amorphous indium gallium oxide with an atomic In:Ga ratio of 1:2, O atom (neighbours Ga at 1.84 Å (which has 4 O), Ga at 1.92 Å (3 O), In at 2.11 Å (5 O); 2.52 Å from the defect) at an O vacancy holding one H (charge -1; as H on metal; the missing O was bonded to 1 In and 2 Ga; nearest metals Ga at 1.8 Å, In at 2.1 Å, Ga at 2.4 Å, In at 3.0 Å and Ga at 3.6 Å) by r²SCAN (remark: not checked against measurements; a learned potential made the glass; it may ionize in a larger cell; metals trap two of the electrons, and in HSE06 such forms are almost never as stable as charge +1; without the cell's charged background, about 0.2 eV higher per unit of positive charge; with the core hole its sign may differ) → initial-state O 1s binding-energy shift (relative to its element's mean in the defect-free film) 0.58 eV, initial-state O 1s binding-energy shift (relative to the same atom without the defect) 0.47 eV
amorphous indium zinc oxide with an atomic In:Zn ratio of 1:2, O atom (bonded to 1 In and 3 Zn; 2.67 Å from the defect) at an O vacancy (charge 0; the missing O was bonded to 2 In and 2 Zn; nearest metals Zn at 1.7 Å, In at 2.1 Å, In at 2.1 Å, Zn at 2.7 Å and Zn at 3.3 Å) by r²SCAN (remark: not checked against measurements; a learned potential made the glass; it may ionize in a larger cell; with the core hole its sign may differ) → initial-state O 1s binding-energy shift (relative to its element's mean in the defect-free film) 0.46 eV, initial-state O 1s binding-energy shift (relative to the same atom without the defect) 0.06 eV